ordered Sn₀.₅Si₀.₂₅Ge₀.₂₅Se₁.₅S₀.₅, free-standing 2D crystal / DFT (LDA) (remark: doubtful: it includes the strain energy of another functional's geometry) / E_mix (reference: Sn₂SiGeSe₈ and Sn₂SiGeS₈ sheets of the same type): 3.846 meV/atom